V_O plus 2 N replacing 2 neighboring O, near the a-HfO₂/a-In₂O₃ heterointerface, 1.3 angstroms inside the In₂O₃ (amorphous) from interface 1 / HISS (remark: one site in one model; one charge is only metastable; the defect moves or rebonds away from this site; a nearby site is lower; a lower state of another sort isn't counted; an unsure charge correction; the same calculation in HSE06 missed its lab check) / trap energy E_T − E_V for the +5/+4 transition, with respect to the a-In₂O₃ valence band: 4.40 eV